Computed values

| crystal | symmetry | case | theory | result | measured |
|---|---|---|---|---|---|
| Mg4BAsSe4 | Cm, monoclinic | - | r2SCAN+rVV10 | crystal density 4.07 g cm⁻³; energy above the lowest-energy combination of other phases 278 meV atom⁻¹; cohesive energy (E_coh) 3.67 eV/atom | - |
| GeSe3S | P1, triclinic | nonmagnetic calculation | r2SCAN+rVV10 | crystal density 4.29 g cm⁻³; cohesive energy (E_coh) 3.23 eV/atom | - |
| CoWO6C | R3, rhombohedral | - | r2SCAN+U+rVV10 | crystal density 6.19 g cm⁻³; energy above the lowest-energy combination of other phases 140 meV atom⁻¹ | - |
| BiAgCu | P1, triclinic | - | r2SCAN+rVV10 | crystal density 9.90 g cm⁻³; energy above the lowest-energy combination of other phases 45 meV atom⁻¹; cohesive energy (E_coh) 3.24 eV/atom; density of states at the Fermi level 0.26 per eV per atom | - |
| Fe2SBr2 | Cmcm, orthorhombic | - | r2SCAN+U+rVV10 | crystal density 3.85 g cm⁻³ | - |
| Fe2Pa | P6_3/mmc, hexagonal | - | r²SCAN | crystal density 12.03 g cm⁻³; energy above the lowest-energy combination of other phases -7 meV atom⁻¹; cohesive energy (E_coh) 5.26 eV/atom; density of states at the Fermi level 1.41 per eV per atom | - |
| HfInZnN3 | P6_3mc, hexagonal | - | r²SCAN | crystal density 8.39 g cm⁻³; cohesive energy (E_coh) 4.72 eV/atom; density of states at the Fermi level 0.015 per eV per atom | - |
| AlHTe | P2_1, monoclinic | - | r2SCAN+rVV10 | crystal density 4.09 g cm⁻³; energy above the lowest-energy combination of other phases 28 meV atom⁻¹; cohesive energy (E_coh) 3.16 eV/atom | - |
| Sr4CuO5 | P42/mmc | - | r²SCAN | crystal density 5.22 g cm⁻³; energy above the lowest-energy combination of other phases 24 meV atom⁻¹; cohesive energy (E_coh) 5.08 eV/atom | - |
| Al3FeCu4O8 | P2/m, monoclinic | - | r2SCAN+U | crystal density 5.23 g cm⁻³; energy above the lowest-energy combination of other phases 10 meV atom⁻¹ | - |
| TaSr3O5 | P3, trigonal | - | r²SCAN | crystal density 6.06 g cm⁻³; energy above the lowest-energy combination of other phases 63 meV atom⁻¹; cohesive energy (E_coh) 6.11 eV/atom; density of states at the Fermi level 0.15 per eV per atom | - |
| TaMg3O5 | P1, triclinic | - | r²SCAN | crystal density 5.96 g cm⁻³; energy above the lowest-energy combination of other phases 60 meV atom⁻¹; cohesive energy (E_coh) 5.96 eV/atom | - |
| YCeO3 | Pnma, orthorhombic | - | r²SCAN | crystal density 6.11 g cm⁻³; energy above the lowest-energy combination of other phases 42 meV atom⁻¹; cohesive energy (E_coh) 7.04 eV/atom | - |
| Hg3Sb2Se3 | R3m | - | r2SCAN+D4 | crystal density 7.63 g cm⁻³ | - |
| TcY3O7 | C222_1, orthorhombic | - | r²SCAN | crystal density 5.48 g cm⁻³; energy above the lowest-energy combination of other phases 12 meV atom⁻¹; cohesive energy (E_coh) 6.69 eV/atom | - |
| Cd5TiK | P-1, triclinic | - | r²SCAN | crystal density 5.79 g cm⁻³; energy above the lowest-energy combination of other phases 73 meV atom⁻¹; cohesive energy (E_coh) 1.59 eV/atom; density of states at the Fermi level 0.48 per eV per atom | - |
| OsMn6Tc | Amm2, orthorhombic | - | r²SCAN | crystal density 9.28 g cm⁻³; cohesive energy (E_coh) 4.26 eV/atom; density of states at the Fermi level 0.69 per eV per atom | - |
| ordered ScSn0.5Ge0.5 | C2/m, monoclinic | - | r²SCAN | crystal density 5.46 g cm⁻³; energy above the lowest-energy combination of other phases 40 meV atom⁻¹; cohesive energy (E_coh) 4.55 eV/atom; density of states at the Fermi level 0.59 per eV per atom | - |
| W2V | P-3m1, trigonal | - | r²SCAN | crystal density 15.44 g cm⁻³; cohesive energy (E_coh) 6.97 eV/atom; density of states at the Fermi level 0.461 per eV per atom | - |
| Zr3DyN2 | C2/c, monoclinic | - | r²SCAN | crystal density 7.58 g cm⁻³; energy above the lowest-energy combination of other phases 109 meV atom⁻¹; density of states at the Fermi level 0.63 per eV per atom | - |
| AuPdGd2Se5 | P-1, triclinic | - | r2SCAN+rVV10 | crystal density 8.10 g cm⁻³; energy above the lowest-energy combination of other phases 54 meV atom⁻¹; cohesive energy (E_coh) 4.63 eV/atom; density of states at the Fermi level 0.05 per eV per atom | - |
| Ag2NiZr | Pmmm, orthorhombic | - | r²SCAN | crystal density 8.91 g cm⁻³; energy above the lowest-energy combination of other phases 28 meV atom⁻¹; cohesive energy (E_coh) 4.22 eV/atom; density of states at the Fermi level 0.49 per eV per atom | - |
| BaSc2O4 | Fd-3m | - | r²SCAN | crystal density 4.60 g cm⁻³; energy above the lowest-energy combination of other phases 117 meV atom⁻¹; cohesive energy (E_coh) 6.54 eV/atom | - |
| W9C | I4/mmm, tetragonal | - | r²SCAN | crystal density 18.49 g cm⁻³; energy above the lowest-energy combination of other phases 147 meV atom⁻¹; cohesive energy (E_coh) 7.82 eV/atom; density of states at the Fermi level 0.53 per eV per atom | - |
| In4GeSb2Te | I-42m | - | r2SCAN+rVV10 | crystal density 5.59 g cm⁻³; energy above the lowest-energy combination of other phases 6 meV atom⁻¹; cohesive energy (E_coh) 3.03 eV/atom | - |
| AlIn2O4 | C2/m, monoclinic | - | r²SCAN | crystal density 4.89 g cm⁻³; energy above the lowest-energy combination of other phases 91 meV atom⁻¹; cohesive energy (E_coh) 5.02 eV/atom | - |
| yttrium orthovanadate | P2_1/c, monoclinic | - | r²SCAN | crystal density 4.55 g cm⁻³; energy above the lowest-energy combination of other phases 79 meV atom⁻¹; cohesive energy (E_coh) 6.57 eV/atom | YVO4 (zircon, I41/amd): density = 4.21 g/cm³ |
| Fe2YGeC | Cmcm, orthorhombic | nonmagnetic calculation | r²SCAN | crystal density 7.03 g cm⁻³; cohesive energy (E_coh) 5.24 eV/atom; density of states at the Fermi level 0.715 per eV per atom | - |
| WSiO3 | Pmma, orthorhombic | - | r2SCAN+U | crystal density 6.49 g cm⁻³ | - |
| VMn2S3 | Cm, monoclinic | - | r2SCAN+rVV10 | crystal density 3.74 g cm⁻³; energy above the lowest-energy combination of other phases 104 meV atom⁻¹; cohesive energy (E_coh) 4.59 eV/atom | - |
| RuCo2Sr3O9 | C2, monoclinic | - | r2SCAN+U | crystal density 5.80 g cm⁻³; energy above the lowest-energy combination of other phases 25 meV atom⁻¹; density of states at the Fermi level 0.39 per eV per atom | - |
| VMnBO4 | Pnma, orthorhombic | - | r2SCAN+U | crystal density 4.34 g cm⁻³; energy above the lowest-energy combination of other phases 16 meV atom⁻¹ | - |